First-principles data

We ran DD-PBE0 on AlGaS₂I₂ (#7) and found that its theoretical electronic band gap is 2.73 eV.
We ran hybrid DFT (HSE06) on the (001) surface plane of SbP₅ (#11) (10.8 Å thin film) and found that its E_vac − E_CBM is 4.52 eV.
We ran PET-OMat-S (machine-learned potential) on Ti₇C₂N₅ (#166) and found that its single-crystal elastic constant C44 is 175.7 GPa and its ν (Hill average) is 0.233.
When Hg3ZrS2Cl6 (P21/c) is calculated with hybrid DFT (HSE06) (remark: doubtful), the theoretical widest DOS gap near the Fermi level EF is 3.952 eV and the theoretical HOMO-LUMO energy gap ΔEHL is 3.952 eV.
When ScTe2 (Immm) is calculated with hybrid DFT (HSE06), the theoretical electronic band gap is 0.00 eV.
When a neutral Pt vacancy (next to 1 Mn and 11 Pt) in MnPt₈ (#139) (27-atom supercell) is calculated with DFT (r2SCAN), the average DOS within approximately ±0.4 eV of the Fermi level is 1.076 states/eV per atom, the spin polarization near EF is 16.41 % and the maximum local spin moment is 4.162 Bohr magnetons.
When TaRh2Ni (P4/mmm) is calculated with WC, the average DOS within approximately ±0.4 eV of the Fermi level is 0.674 states/eV per atom.
We ran MS0 on a neutral N interstitial in HfTa4Nb2C7 (C2/m) (28-atom cell) and found that its average DOS within approximately ±0.4 eV of the Fermi level is 0.277 states/eV per atom.